First-principles data

HSE06 run on NaCl-type MgSe finished: computed bandgap = 2.66 eV; vs observed: MgSe (zinc blende, F-43m): band gap = 4.05 eV (300 K)
r2SCAN+rVV10 run on AlCo2Zr2 [P4/mbm, #127] finished: computed bandgap = 0.00 eV